First-principles data

- orthorhombic Sr3SnAs4 [Pnma, orthorhombic]: r2SCAN+rVV10 NN As–As separation 2.47 Å, minimum tin–arsenic bond distance d_min 2.54 Å, minimum strontium–arsenic bond distance d_min 3.03 Å
- cubic SnGe [F-43m, cubic]: r2SCAN calculated Eg 0.0 eV